Task: estimate the LAK on r²SCAN geometries result for an In atom (bonded to 5 O and 1 H; to 6 O without the defect; 1.90 Å from the defect) at an O vacancy holding two H (charge 0; as two H on metals; the missing O was bonded to 3 In and 1 Zn; nearest metals Zn at 1.9 Å, In at 2.2 Å, In at 2.2 Å, In at 2.3 Å and Zn at 3.0 Å) in InGaZnO4 (amorphous) (remark: such values missed their lab check, which had only other elements; a learned potential made the glass).
Answer: quadrupole coupling C_Q of ¹¹⁵In -139 MHz